With r2SCAN+rVV10, we obtain for the (0001) facet of Bi₃In₃Se₈ (R3̄m) a surface energy of 0.2 J m⁻².